Calculations on the (110) surface plane of BaSiF6 (space group Fm-3m) (6.0-Å-thick slab) with HSE yield a calculated smallest direct gap of 7.470 eV.

Calculations on the (10-11) surface plane of MgHfO3 (space group R-3) (4.4-Å-thick slab) with HSEsol yield a calculated smallest direct gap of 5.492 eV.

With HSE, we obtain for a (110) film of SrCaMgP2 (about 8 Å thick (on the ordered crystal's own axes), with Hg for the outermost Ca) a calculated smallest direct gap of 1.502 eV.

With HSE, we obtain for the (10-10) surface plane of PbSnSSe (space group R-3m) (3.6-Å-thick slab) a calculated smallest direct gap of 1.463 eV.

Calculations on the (110) surface plane of LiCdBO3 (space group P-1) (8.8-Å-thick slab) with HSE yield a calculated smallest direct gap of 3.948 eV.

With HISS+SOC, we obtain for the (001) surface plane of Sn4OF6 (space group P212121) (8.0-Å-thick slab) a calculated smallest direct gap of 5.099 eV.

Calculations on the (001) surface of Na3NbSe4 (space group I-43m) (18.4 Å film) with HSE yield a calculated smallest direct gap of 2.147 eV.

Calculations on the (010) surface plane of KAsF6 (space group C2/m) (7.7-Å-thick slab) with r²SCAN+D4 yield a calculated smallest direct gap of 6.781 eV.

With HSE, we obtain for SrSn5Te6 (space group C2/m) a calculated smallest direct gap of 0.760 eV and a hole conductivity effective mass (directional harmonic mean) of 0.118 m_e.

Calculations on CoI3 (space group R-3) with HSE12s yield a calculated smallest direct gap of 1.924 eV.

Calculations on the (100) surface plane of ordered Sc0.4In0.2Ga0.4N (space group C2/m) (10.4-Å-thick slab) with HSE yield a calculated smallest direct gap of 1.396 eV.

With HSE, we obtain for the (010) surface plane of SrCa5Se6 (space group C2/m) (6.3-Å-thick slab) a calculated smallest direct gap of 1.872 eV.